DFT results

a single P atom adsorbed on monolayer 1T-SnS2 was studied in r2SCAN+rVV10, where its dTS(ad–S), shortest, lowest-barrier hop equals 2.01 angstrom, its vertical distance above the clean surface's outermost atom at the saddle of the minimum-barrier hop equals 1.60 angstrom, its Bader charge at the saddle point of the lowest-barrier hop equals 0.51 e and its absolute value of the Hirshfeld-projected spin moment on the adatom, easiest-hop TS equals 0.60 μB.
a single Ru atom adsorbed on monolayer 1T-PtS2 was studied in r2SCAN+rVV10 (remark: a lower site may have been missed; the adatom is metastable, as it's lower once it enters or rearranges the surface; functionals disagree on its spin), where its shortest adatom–S bond length at the global-minimum site equals 2.11 angstrom, its adsorption height at the most stable site, measured from the clean surface's topmost atom equals 0.53 angstrom, its q_Bader at the most stable adsorption site equals 0.62 e and its adatom local spin magnetic moment, magnitude, by Hirshfeld analysis at the energetically most favorable site equals 1.53 μB.